{"compound": "GaN", "system": "Ga-on-N antisite, total magnetic moment 1 μB for q = +3 and 2 μB for q = +2, metastable configuration at q = +2", "method": "r2SCAN meta-GGA", "remark": "one charge is never the lowest (negative U); a lower electronic state was found; one vibration describes it poorly; the carrier changes its orbital on the way; such barriers missed their lab check, and real ones can be far lower", "classical capture barrier from the configuration-coordinate curves (hole capture at charge +2) [eV]": 0.10}
{"compound": "4H-SiC", "system": "Ir at an interstitial site, M_tot = 0 μ_B at q = +3, M_tot = 1 μ_B at q = +2", "method": "r2SCAN meta-GGA", "remark": "one charge is never the lowest (negative U); the carrier changes its orbital on the way; from an extrapolated curve; such barriers missed their lab check, and real ones can be far lower", "classical capture barrier from the configuration-coordinate curves (electron capture at charge +3) [eV]": 1.79}
{"compound": "alpha-quartz SiO2", "space_group": "P3221", "system": "P on Si's site next to a vacancy of O, net spin 0 μB at charge +1 and 1 μB at charge 0, in a metastable form at charge 0", "method": "r2SCAN meta-GGA", "remark": "one vibration describes it poorly; such barriers missed their lab check, and real ones can be far lower", "classical capture barrier from the configuration-coordinate curves (hole capture at charge 0) [eV]": 1.35}
{"compound": "diamond cubic Si", "space_group": "Fd-3m", "system": "Ga on Si's site next to a vacancy of Si, net spin 1 μB at charge 0 and 2 μB at charge -1", "method": "HISS", "remark": "the spin is unsure; such barriers missed their lab check, and real ones can be far lower", "classical capture barrier from the configuration-coordinate curves (electron capture at charge 0) [eV]": 0.13}
{"compound": "monoclinic HfO2", "space_group": "P21/c", "system": "In on Hf's site next to a vacancy of O, on the O site with 3 Hf neighbours at a mean 2.08 Å, net spin 1 μB at charge +2 and 0 μB at charge +1", "method": "HISS", "remark": "the host also self-traps holes; from an extrapolated curve; such barriers missed their lab check, and real ones can be far lower", "classical capture barrier from the configuration-coordinate curves (hole capture at charge +1) [eV]": 0.09, "Marcus capture barrier (hole capture at charge +1) [eV]": 0.09}
{"compound": "α-Al2O3", "space_group": "R-3c", "system": "P on Al's site, net spin 0 μB at charge -2 and 1 μB at charge -3", "method": "HSE06 hybrid DFT", "remark": "one charge is never the lowest (negative U); such barriers missed their lab check, and real ones can be far lower", "classical capture barrier from the configuration-coordinate curves (electron capture at charge -2) [eV]": 0.25}
{"compound": "β-Si3N4", "space_group": "P6_3/m", "system": "N-on-Si antisite, M_tot = 1 μ_B at q = -2, M_tot = 0 μ_B at q = -3", "method": "r2SCAN meta-GGA", "remark": "the carrier changes its orbital on the way; from an extrapolated curve; such barriers missed their lab check, and real ones can be far lower", "classical capture barrier from the configuration-coordinate curves (hole capture at charge -3) [eV]": 0.62}
{"compound": "beta-Ga2O3", "space_group": "C2/m", "system": "Tc-on-Ga substitution, Ga site, CN = 4 (O), d_avg = 1.84 Å, M = 1 μB (q = +3), 2 μB (q = +2), metastable at q = +2", "method": "r2SCAN meta-GGA", "remark": "the host also self-traps holes; such barriers missed their lab check, and real ones can be far lower", "classical capture barrier from the configuration-coordinate curves (hole capture at charge +2) [eV]": 0.08, "Marcus capture barrier (hole capture at charge +2) [eV]": 0.08}
{"compound": "monoclinic InGaZnO4", "space_group": "P2/m", "system": "S-on-O substitution, cation-ordered model, O sublattice site surrounded by 2 Ga + 2 Zn at 2.03 Å on average, spin moment 0 μB at charge +2 and 1 μB at charge +1, higher-energy local minimum at charge +2", "method": "HISS", "remark": "one charge is never the lowest (negative U); a lower electronic state was found; one vibration describes it poorly; from an extrapolated curve; such barriers missed their lab check, and real ones can be far lower", "classical capture barrier from the configuration-coordinate curves (electron capture at charge +2) [eV]": 0.17, "Marcus capture barrier (electron capture at charge +2) [eV]": 0.02, "Marcus capture barrier (hole capture at charge +1) [eV]": 0.17}
{"compound": "Ge", "system": "Ge self-interstitial, M_tot = 0 μ_B at q = +2, M_tot = 1 μ_B at q = +1", "method": "HISS", "remark": "one charge is never the lowest (negative U); one vibration describes it poorly; such barriers missed their lab check, and real ones can be far lower", "classical capture barrier from the configuration-coordinate curves (hole capture at charge +1) [eV]": 0.03}
{"compound": "m-ZrO2", "system": "Cr-on-Zr substitution, M_tot = 3 μ_B at q = -1, M_tot = 4 μ_B at q = -2", "method": "HSE06 hybrid DFT", "remark": "one vibration describes it poorly; such barriers missed their lab check, and real ones can be far lower", "classical capture barrier from the configuration-coordinate curves (electron capture at charge -1) [eV]": 0.05, "Marcus capture barrier (electron capture at charge -1) [eV]": 0.09}